single Ta adatom on clean GaN(10-10) / r2SCAN+rVV10 (remark: this method missed its lab check on metal adatoms; one such structure, met by chance) / adsorption energy from the free atom, once it has entered or rearranged the surface: -7.602 eV
a single Co adatom on Al(111) with Pt in a quarter of its top layer / r2SCAN+rVV10 (remark: this method missed its lab check on metal adatoms; a lower site may have been missed; functionals disagree on its spin; the added element's arrangement is assumed; one such structure, met by chance) / adsorption energy from the free atom, once it has entered or rearranged the surface: -5.772 eV
isolated In adatom on clean β-Si3N4(0001) / r2SCAN+rVV10 (remark: this method missed its lab check on metal adatoms; the surface is metastable, as it has a lower form; one such structure, met by chance) / adsorption energy from the free atom, once it has entered or rearranged the surface: -3.124 eV
a single Ru adatom on two layers of pseudomorphic Zn on Cu(100) / r2SCAN+rVV10 (remark: this method missed its lab check on metal adatoms; a lower site may have been missed; the added element's arrangement is assumed; one such structure, met by chance) / adsorption energy from the free atom, once it has entered or rearranged the surface: -6.700 eV